r²SCAN run on Pb3Ge2O10 (C2/m, #12), Cu in an interstitial position (remark: may include the filling of a band) finished: single-atom copper binding energy in the host = -0.16 eV
revTPSS run on sodium tellurate (Na2TeO4) (Pbcn, #60), Cu in an interstitial position (remark: in a cell of 28 atoms) finished: single-atom copper binding energy in the host = -1.37 eV, V(host + one Cu atom) − V(host) = 3.8 Å^3
r2SCAN+rVV10 run on ordered In2Se2.5S0.5 (Imm2, #44), Cu in an interstitial position (remark: may include the filling of a band) finished: single-atom copper binding energy in the host = 0.28 eV
r2SCAN+rVV10 run on Mg2Ti3Se8 (P213, #198), Cu in an interstitial position (remark: may include the filling of a band) finished: single-atom copper binding energy in the host = 0.03 eV
r²SCAN run on KZr2V3O12 (R-3c, #167), Cu in an interstitial position finished: single-atom copper binding energy in the host = -1.75 eV, V(host + one Cu atom) − V(host) = -7.0 Å^3, change in total magnetic moment of the cell on adding one Cu atom = 1 μ_B
r²SCAN run on CrZr2O4(AsO4)2 (Pbcn), interstitial Cu (remark: may include the filling of a band) finished: single-atom copper binding energy in the host = -0.46 eV
r²SCAN run on Tl2Ge2O7 (C2/m, #12), Cu in an interstitial position (remark: may include the filling of a band) finished: single-atom copper binding energy in the host = -0.77 eV
r²SCAN run on magnesium oxide (MgO) (Fm-3m, #225), Cu in an interstitial position (remark: may include the filling of a band) finished: single-atom copper binding energy in the host = -9.69 eV